Simulation summary

Q: What does r2SCAN give for tetragonal Sb5Si3Zr4 in P-4m2, no. 115?
A: The equilibrium crystal shape (ECS) elongation is 1, the Wulff shape flatness is 1.327, the relative area of the most exposed facet family in the Wulff construction is 32 %, the ⟨γ⟩_Wulff is 1.06 J/m², the formation energy ΔEf for a 5 nm crystallite is -0.441 eV atom⁻¹ and the sphericity of the equilibrium crystal shape is 0.93.

Q: What does r2SCAN give for tetragonal O4RhSr2 in I4/mmm, no. 139?
A: The equilibrium crystal shape (ECS) elongation is 1, the Wulff shape flatness is 1.215, the relative area of the most exposed facet family in the Wulff construction is 39 %, the ⟨γ⟩_Wulff is 0.95 J/m² and the formation energy ΔEf for a 5 nm crystallite is -2.094 eV atom⁻¹.

Task: estimate the r²SCAN+rVV10 result for tetragonal Ag2HgSnTe4 in I-42m, no. 121 (remark: with most of the surface rearranged).
Answer: equilibrium crystal shape (ECS) elongation 1, Wulff shape flatness 1.14, relative area of the most exposed facet family in the Wulff construction 49 %, ⟨γ⟩_Wulff 0.36 J/m², formation energy ΔEf for a 5 nm crystallite -0.044 eV atom⁻¹ and sphericity of the equilibrium crystal shape 0.93

Q: What does optB86b-vdW give for orthorhombic Si2Te in Cmcm, no. 63?
A: The equilibrium crystal shape (ECS) elongation is 1.21, the Wulff shape flatness is 2.971, the relative area of the most exposed facet family in the Wulff construction is 63 %, the ⟨γ⟩_Wulff is 0.39 J/m², the formation energy ΔEf for a 5 nm crystallite is 0.139 eV atom⁻¹ and the sphericity of the equilibrium crystal shape is 0.72.

Task: estimate the r2SCAN result for hexagonal SnYZn in P6_3/mmc, no. 194.
Answer: equilibrium crystal shape (ECS) elongation 1, Wulff shape flatness 1.12, ⟨γ⟩_Wulff 1.09 J/m², formation energy ΔEf for a 5 nm crystallite -0.482 eV atom⁻¹ and sphericity of the equilibrium crystal shape 0.93

Task: estimate the r²SCAN+rVV10 result for orthorhombic BaIn2Te4 in Cccm, no. 66.
Answer: equilibrium crystal shape (ECS) elongation 1.4, Wulff shape flatness 1.02, relative area of the most exposed facet family in the Wulff construction 47 %, ⟨γ⟩_Wulff 0.37 J/m², formation energy ΔEf for a 5 nm crystallite -0.843 eV atom⁻¹ and sphericity of the equilibrium crystal shape 0.90

Q: What does r²SCAN+rVV10 give for RuCdIn2 in P42/mnm?
A: The equilibrium crystal shape (ECS) elongation is 1, the Wulff shape flatness is 1.004, the relative area of the most exposed facet family in the Wulff construction is 44 %, the ⟨γ⟩_Wulff is 1.24 J/m², the formation energy ΔEf for a 5 nm crystallite is 0.112 eV atom⁻¹ and the sphericity of the equilibrium crystal shape is 0.96.

Q: What does r2SCAN give for Ti8Mo2Ir in C2/m?
A: The equilibrium crystal shape (ECS) elongation is 1.03, the Wulff shape flatness is 1.01, the relative area of the most exposed facet family in the Wulff construction is 20 %, the ⟨γ⟩_Wulff is 2.21 J/m², the formation energy ΔEf for a 5 nm crystallite is 0.020 eV atom⁻¹ and the sphericity of the equilibrium crystal shape is 0.96.

Q: What does r2SCAN give for Nb3C2 in Fddd?
A: The equilibrium crystal shape (ECS) elongation is 1.01, the Wulff shape flatness is 1.01, the relative area of the most exposed facet family in the Wulff construction is 53 %, the ⟨γ⟩_Wulff is 2.312 J/m², the formation energy ΔEf for a 5 nm crystallite is -0.369 eV atom⁻¹ and the sphericity of the equilibrium crystal shape is 0.87.

Q: What does r2SCAN give for cubic Cu2OZr4 in Fd-3m, no. 227?
A: The equilibrium crystal shape (ECS) elongation is 1, the Wulff shape flatness is 1, the ⟨γ⟩_Wulff is 1.938 J/m², the formation energy ΔEf for a 5 nm crystallite is -0.741 eV atom⁻¹ and the sphericity of the equilibrium crystal shape is 0.99.

Q: What does r2SCAN give for rhombohedral O6WZn3 in R3, no. 146 (remark: with most of the surface rearranged)?
A: The equilibrium crystal shape (ECS) elongation is 1.

Task: estimate the r²SCAN+rVV10 result for orthorhombic Sb2Sc5 in Cmcm, no. 63.
Answer: equilibrium crystal shape (ECS) elongation 1.01, Wulff shape flatness 1.12, ⟨γ⟩_Wulff 1.177 J/m², formation energy ΔEf for a 5 nm crystallite -0.539 eV atom⁻¹ and sphericity of the equilibrium crystal shape 0.91